{"formula": "gaseous AlMe2(Me-amd)⁺", "case": "doublet, cation of: (N,N'-dimethylacetamidinato)dimethylaluminium", "xc": "ωB97X-D3(BJ)", "distance from the aluminum centre to a ligand carbon atom [Å]": 1.932, "distance from the aluminum centre to a ligand nitrogen atom [Å]": 2.050, "carbon–aluminum–carbon angle [deg]": 132, "θ(C–Al–N) [deg]": 110, "nitrogen–aluminum–nitrogen angle [deg]": 63}
{"formula": "gaseous AlMe2(SiMe3)⁻", "case": "doublet, anion of: dimethyl(trimethylsilyl)aluminium", "xc": "ωB97X-D3(BJ)", "distance from the aluminum centre to a ligand carbon atom [Å]": 2.017, "d(Al–Si) [Å]": 2.473, "carbon–aluminum–carbon angle [deg]": 111, "θ(C–Al–Si) [deg]": 110}
{"formula": "reactant complex of the gas-phase ligand exchange Pt(CH3)2(cod) + AlCl3 → Pt(CH3)(cod)Cl + Al(CH3)Cl2", "case": "singlet; cod: 1,5-cyclooctadiene", "xc": "ωB97X-D3(BJ)", "r_Al–C (bond formed during the reaction) [Å]": 2.76, "Al-C Mayer bond order (bond formed by the reaction)": 0.14}
{"formula": "gaseous AlMeI2⁺", "case": "doublet, cation of: diiodo(methyl)aluminium", "xc": "ωB97X-D3(BJ)", "d(Al–C) [Å]": 1.907, "distance from the aluminum centre to a ligand iodine atom [Å]": 2.484, "θ(C–Al–I) [deg]": 139, "iodine–aluminum–iodine angle [deg]": 81}
{"formula": "gaseous AlMe(NHtBu)⁻", "case": "singlet, anion of: (tert-butylamido)(methyl)aluminium", "xc": "ωB97X-D3(BJ)", "distance from the aluminum centre to a ligand carbon atom [Å]": 2.054, "d(Al–N) [Å]": 1.867, "θ(C–Al–N) [deg]": 95}
{"formula": "gaseous AlMe2(NHtBu)", "case": "name: (tert-butylamido)dimethylaluminium", "xc": "ωB97X-D3(BJ)", "distance from the aluminum centre to a ligand carbon atom [Å]": 1.955, "d(Al–N) [Å]": 1.780, "carbon–aluminum–carbon angle [deg]": 121, "smallest C–Al–N bond angle [deg]": 115, "widest angle at aluminum between Al–C and Al–N bonds [deg]": 124}
{"formula": "gaseous Al(iBu)2", "case": "name: diisobutylaluminium", "xc": "ωB97X-D3(BJ)", "distance from the aluminum centre to a ligand carbon atom [Å]": 1.981, "carbon–aluminum–carbon angle [deg]": 118}
{"formula": "reactant complex of the gas-phase ligand exchange Al(CH3CH(CH3)O)(CH3)2 + BH3 → AlH(CH3CH(CH3)O)(CH3) + BH2CH3", "case": "2S+1 = 1", "xc": "ωB97X-D3(BJ)", "d(Al–C) for the bond broken by the reaction [Å]": 1.95, "Mayer bond order of the reaction's scissile Al–C bond": 1.15, "d(B–H) for the bond broken by the reaction [Å]": 1.30, "Mayer bond order of the reaction's scissile B–H bond": 0.60, "r_Al–H (bond formed during the reaction) [Å]": 1.79, "Al-H Mayer bond order (bond formed by the reaction)": 0.38}
{"formula": "reactant complex of the gas-phase ligand exchange Ru(EtCp)2 + AlCl3 → Ru(EtCp)Cl + Al(EtCp)Cl2", "case": "2S+1 = 1", "xc": "ωB97X-D3(BJ)", "r_Al–C (bond formed during the reaction) [Å]": 2.20, "Al-C Mayer bond order (bond formed by the reaction)": 0.55}
{"formula": "the reactant complex of the gas-phase ligand exchange Al(CH3CH(CH3)O)(CH3)2 + AlH3 → AlH(CH3CH(CH3)O)(CH3) + AlH2(CH3)", "case": "singlet", "xc": "ωB97X-D3(BJ)", "d(Al–C) for the bond broken by the reaction [Å]": 1.95, "Mayer bond order of the reaction's scissile Al–C bond": 1.13, "d(Al–H) for the bond broken by the reaction [Å]": 1.73, "Mayer bond order of the reaction's scissile Al–H bond": 0.51, "r_Al–H (bond formed during the reaction) [Å]": 1.77, "Al-H Mayer bond order (bond formed by the reaction)": 0.43}
{"formula": "gas-phase reaction Al(CH3CH(CH3)O)(CH3)2 + Si(OH)(NH2)3 → Al(CH3CH(CH3)O)(OSi(NH2)3)(CH3) + CH4", "case": "second reactant: a molecular model of a silanol on nitride; surface modeled: silicon nitride", "xc": "ωB97X-D3(BJ)", "length of the reacting Al–C bond in the first reactant [Å]": 1.95, "Mayer bond order of the reacting Al-C bond in the first reactant": 1.08, "atomic charge of Al in the first reactant from Hirshfeld population analysis [e]": 0.61, "length of the reacting H–O bond in the second reactant [Å]": 0.96, "MBO of the reacting H–O bond in reactant 2": 0.94}
{"formula": "gaseous AlMe2(OSiMe3)", "case": "name: dimethyl(trimethylsiloxo)aluminium", "xc": "ωB97X-D3(BJ)", "distance from the aluminum centre to a ligand carbon atom [Å]": 1.946, "d(Al–O) [Å]": 1.694, "carbon–aluminum–carbon angle [deg]": 125, "smallest C–Al–O bond angle [deg]": 117, "widest angle at aluminum between Al–C and Al–O bonds [deg]": 118}
{"formula": "gaseous AlMe2(acac)", "case": "name: (acetylacetonato)dimethylaluminium", "xc": "ωB97X-D3(BJ)", "distance from the aluminum centre to a ligand carbon atom [Å]": 1.955, "distance from the aluminum centre to a ligand oxygen atom [Å]": 1.850, "carbon–aluminum–carbon angle [deg]": 122, "θ(C–Al–O) [deg]": 109, "oxygen–aluminum–oxygen angle [deg]": 94}
{"formula": "gas-phase ligand-exchange intermediate (reactants Rh(CH2CHCH2)3 + Al(CH3)2Cl, products Rh(CH2CHCH2)2Cl + Al(CH2CHCH2)(CH3)2)", "case": "on the singlet surface, new bonds made with the old ones still present", "xc": "ωB97X-D3(BJ)", "r_Al–C (bond formed during the reaction) [Å]": 2.04, "Al-C Mayer bond order (bond formed by the reaction)": 0.83}
{"formula": "gaseous AlMe3", "xc": "PBE0-D3(BJ)", "central-atom-to-ligand Al-C distance [Å]": 1.957, "central Al atomic charge from intrinsic atomic orbitals [e]": 1.19, "q_Bader(Al), central atom [e]": 2.30}
{"formula": "gaseous AlMe(OAc)⁺", "case": "singlet, cation of: (acetato)(methyl)aluminium", "xc": "ωB97X-D3(BJ)", "distance from the aluminum centre to a ligand carbon atom [Å]": 1.898, "distance from the aluminum centre to a ligand oxygen atom [Å]": 1.821, "θ(C–Al–O) [deg]": 144, "oxygen–aluminum–oxygen angle [deg]": 73}
{"formula": "product adduct in the gas-phase ligand-exchange reaction of Al(CH3)3 with AlH3 to give AlH(CH3)2 and AlH2(CH3)", "case": "2S+1 = 1", "xc": "ωB97X-D3(BJ)", "r_Al–C (bond formed during the reaction) [Å]": 1.95, "Al-C Mayer bond order (bond formed by the reaction)": 1.10}
{"formula": "ligand-exchange pathway from Al(CH3)2Cl + SiH2Cl2 to AlH(CH3)Cl + SiHCl2CH3 in the gas phase", "xc": "ωB97X-D3(BJ)", "length of the reacting Al–C bond in the first reactant [Å]": 1.94, "Mayer bond order of the reacting Al-C bond in the first reactant": 1.10, "atomic charge of Al in the first reactant from Hirshfeld population analysis [e]": 0.58, "length of the reacting Si–H bond in the second reactant [Å]": 1.47, "MBO of the reacting Si–H bond in reactant 2": 0.94, "Hirshfeld charge of the silicon atom in the second reactant [e]": 0.35}
{"formula": "transition state for the gas-phase ligand-exchange reaction Si(CH3)4 + AlCl3 → SiCl(CH3)3 + Al(CH3)Cl2", "case": "reaction path with spin multiplicity 1", "xc": "ωB97X-D3(BJ)", "r_Al–C (forming bond) [Å]": 2.00, "Mayer bond order of the forming Al-C bond": 0.82}
{"formula": "intermediate of the gas-phase ligand exchange ScCp3 + Al(CH3)3 → Sc(CH3)Cp2 + Al(CH3)2Cp", "case": "on the singlet surface, new bonds made with the old ones still present", "xc": "ωB97X-D3(BJ)", "r_Al–C (bond formed during the reaction) [Å]": 2.17, "Al-C Mayer bond order (bond formed by the reaction)": 0.77}
{"formula": "gaseous Al(C5Me5)⁺", "case": "doublet, cation of: (pentamethylcyclopentadienyl)aluminium", "xc": "ωB97X-D3(BJ)", "distance from the aluminum centre to a ligand carbon atom [Å]": 2.123}
{"formula": "protolysis transition state (Al(CH3)3 + HN(CH3)2 → Al(N(CH3)2)(CH3)2 + CH4, gas phase)", "case": "reaction path with spin multiplicity 1", "xc": "ωB97X-D3(BJ)", "interatomic distance R(Al-C) of the cleaving bond [Å]": 2.19, "bond order (Mayer) of the Al–C bond undergoing cleavage": 0.57, "interatomic distance R(H-N) of the cleaving bond [Å]": 1.36, "bond order (Mayer) of the H–N bond undergoing cleavage": 0.34, "r_Al–N (forming bond) [Å]": 1.92, "Mayer bond order of the forming Al-N bond": 0.64}
{"formula": "gaseous [AlEtCl2]2", "xc": "PBE0-D3(BJ)", "central-atom-to-ligand Al-C distance [Å]": 1.935, "shortest Al-Cl bond in the coordination sphere of the central atom [Å]": 2.099, "r_max(Al–Cl), central atom to ligand [Å]": 2.291, "central Al atomic charge from intrinsic atomic orbitals [e]": 0.96, "q_Bader(Al), central atom [e]": 2.36, "d(M···M), M = central atom [Å]": 3.209}
{"formula": "gaseous Al(CH2SiMe3)Cl2", "xc": "PBE0-D3(BJ)", "central-atom-to-ligand Al-C distance [Å]": 1.915, "central-atom-to-ligand Al-Cl distance [Å]": 2.095, "central Al atomic charge from intrinsic atomic orbitals [e]": 1.05, "q_Bader(Al), central atom [e]": 2.35}
{"formula": "gaseous Al(nBu)Cl2", "case": "name: butyldichloroaluminium", "xc": "ωB97X-D3(BJ)", "distance from the aluminum centre to a ligand carbon atom [Å]": 1.934, "distance from the aluminum centre to a ligand chlorine atom [Å]": 2.098, "smallest C–Al–Cl bond angle [deg]": 120, "widest angle at aluminum between Al–C and Al–Cl bonds [deg]": 123, "chlorine–aluminum–chlorine angle [deg]": 116}
{"formula": "transition state of the gas-phase ligand exchange Ru(EtCp)(dmpd) + AlH3 → RuH(EtCp) + AlH2(dmpd)", "case": "singlet path, step 1 of 2; dmpd: 2,4-dimethylpentadienyl", "xc": "ωB97X-D3(BJ)", "r_Al–C (bond formed during the reaction) [Å]": 2.10, "Al-C Mayer bond order (bond formed by the reaction)": 0.67}
{"formula": "Al(CH3)3 + N2H4 → Al(NH2NH)(CH3)2 + CH4 TS (protolysis, gas phase)", "case": "reaction path with spin multiplicity 1", "xc": "ωB97X-D3(BJ)", "interatomic distance R(Al-C) of the cleaving bond [Å]": 2.18, "bond order (Mayer) of the Al–C bond undergoing cleavage": 0.58, "interatomic distance R(H-N) of the cleaving bond [Å]": 1.34, "bond order (Mayer) of the H–N bond undergoing cleavage": 0.39, "r_Al–N (forming bond) [Å]": 1.92, "Mayer bond order of the forming Al-N bond": 0.73}
{"formula": "entrance-channel complex of the gas-phase Al(CH3)2Cl + AlI3 → Al(CH3)ClI + Al(CH3)I2 exchange reaction", "case": "2S+1 = 1", "xc": "ωB97X-D3(BJ)", "d(Al–C) for the bond broken by the reaction [Å]": 1.94, "Mayer bond order of the reaction's scissile Al–C bond": 1.16, "d(Al–I) for the bond broken by the reaction [Å]": 2.58, "Mayer bond order of the reaction's scissile Al–I bond": 0.79, "r_Al–I (bond formed during the reaction) [Å]": 2.67, "Al-I Mayer bond order (bond formed by the reaction)": 0.58}
{"formula": "insertion channel of the gas-phase SiH2 + AlH(CH3)2 reaction leading to AlH(SiH2CH3)(CH3)", "xc": "ωB97X-D3(BJ)", "length of the reacting Al–C bond in the first reactant [Å]": 1.95, "Mayer bond order of the reacting Al-C bond in the first reactant": 1.06, "atomic charge of Al in the first reactant from Hirshfeld population analysis [e]": 0.55}
{"formula": "the reactant complex of the gas-phase ligand exchange SiCl(CH3)3 + AlCl3 → SiCl2(CH3)2 + Al(CH3)Cl2", "case": "singlet", "xc": "ωB97X-D3(BJ)", "r_Al–C (bond formed during the reaction) [Å]": 3.75, "Al-C Mayer bond order (bond formed by the reaction)": 0.00}
{"formula": "gas-phase insertion Al(CH3CH(CH3)O)(CH3)2 + SiH2 → Al(CH3CH(CH3)O)(SiH2CH3)(CH3)", "xc": "ωB97X-D3(BJ)", "r(Al···C) in the product (cleaved bond) [Å]": 3.68, "Mayer bond order between the formerly bonded Al and C atoms in the product": 0.00, "length of the newly formed Al–Si bond in the product [Å]": 2.45, "Mayer bond order of the new Al-Si bond in the product": 0.92, "length of the newly formed Si–C bond in the product [Å]": 1.89, "Mayer bond order of the new Si-C bond in the product": 1.10}
{"formula": "transition state of the gas-phase ligand exchange Rh(C2H4)2Cp + AlH3 → RhH(C2H4)2 + AlH2Cp", "case": "singlet pathway, elementary step 1 of 2", "xc": "ωB97X-D3(BJ)", "r_Al–C (bond formed during the reaction) [Å]": 2.29, "Al-C Mayer bond order (bond formed by the reaction)": 0.45}